HSE06 hybrid DFT predicts that tantalum in an interstitial position in tetragonal Al2SbAs (space group P-4m2, #115) (atomically ordered alloy) has a shortest Ta–Al separation, defect charge +2 of 2.78 Å, a shortest Ta–Al separation, defect charge +1 of 2.70 Å and a shortest Ta–Al separation, defect charge 0 of 2.68 Å.